formula	symmetry	case	theory	remark	result
OH/H-terminated Si(100)-(2×1) (one of each per dimer, all OH on the same side of the dimer row)	-	band of the antisymmetric C-H stretch of CH2 bonded to C and N (mixed with the antisymmetric C-H stretch of CH3 bonded to N; the higher in wavenumber of 2 such; one mode per cell) at the reacting site after the step O-H* + Hf(NEtMe)4 → O-Hf(NEtMe)3* + HNEtMe, 1.2 nm² cell	rev-vdW-DF2	the product may have lower forms	harmonic wavenumber 2912 cm⁻¹
α-quartz SiO2	P3221	As on Si's site next to B on Si's site, charge 0, C1 symmetry, local vibrational mode: the highest of 3, in a phonon gap	DFT (r2SCAN)	its lab check passed, but had no case like this; the structure may be metastable in r2SCAN	harmonic wavenumber 954 cm⁻¹; harmonic vibrational frequency with the defect's ¹¹B replaced by ¹⁰B 967 cm⁻¹; ω_harm (¹⁶O→¹⁸O, one O at 1.73 Å from defect B) 951 cm⁻¹
monoclinic HfO₂	No. 14	Ba_{Hf}-Si_{Hf} associate, charge -2, C1 symmetry, local vibrational mode: the highest of 2, mainly a stretch of O-Si	HSE06 at r2SCAN's lattice	its lab check passed, but had no case like this	harmonic wavenumber 896 cm⁻¹
diamond-cubic Ge	-	Hᵢ, at the measured lattice, charge -1, C3v symmetry, local vibrational mode: the highest of 2, mainly a stretch of Ge-H	hybrid DFT (HSE06)	the cell may be too small	harmonic mode frequency ω (64-site supercell, Brillouin zone sampled at one point) 1436 cm⁻¹
hydroxylated alpha-Al₂O₃ (11̄02) carrying 4.1 × 10¹⁴ terminal and 4.1 × 10¹⁴ bridging OH per cm²	-	band of the Al-O stretch of OH bonded to Al (mixed with the motion of the slab's own bonds; 5 modes per cell), 1.2 nm² cell	DFT-PBEsol	such values missed their lab check in r2SCAN+rVV10	intensity-weighted ⟨ν̃_harm⟩ 646 cm⁻¹
GaN(0001) with Ga on-top site coverages θ(OH) = 0.75 and θ(H₂O) = 0.25	-	band of the O-H stretch of hydrogen-bonded OH2 bonded to Ga (the 3rd highest in wavenumber of 5 such; one mode per cell), 1.0 nm² cell	r2SCAN+rVV10	the slab has an unscreened polarization field	harmonic wavenumber 2930 cm⁻¹; ν̃_harm with H replaced by ²H 2143 cm⁻¹
beta-Si₃N₄	-	Ge_{Si}-Hᵢ associate, charge -1, Cs symmetry, local vibrational mode: the 2nd highest of 2, a bend or wag of H across its bond to N	RPBE at r2SCAN's lattice	may lie within the host's longitudinal optical band	harmonic wavenumber 1146 cm⁻¹
bixbyite Y₂O₃	-	N_{O}, charge -1, C1 symmetry, local vibrational mode: the only one	HSE06 at r2SCAN's lattice	its lab check passed, but had no case like this	harmonic wavenumber 657 cm⁻¹
gaseous NiHCl	-	name: chlorohydridonickel	ωB97X-D3(BJ)	-	harmonic frequency ω_1 (of 3 modes, lowest first) 305 cm⁻¹; harmonic frequency ω_2 (of 3 modes, lowest first) 423 cm⁻¹; harmonic frequency ω_3 (of 3 modes, lowest first) 1935 cm⁻¹
H-covered 3C-SiC(001)-2×1	-	band of the bend of SiH bonded to two C and Si (the lower in wavenumber of 2 such; one mode per cell) at the reacting site after the step CH3(g) + H* → CH4(g) (at a surface Si atom), 1.5 nm² cell	DFT-PBEsol	the product may have lower forms; less sure, as it couples to atoms that were held	harmonic wavenumber 599 cm⁻¹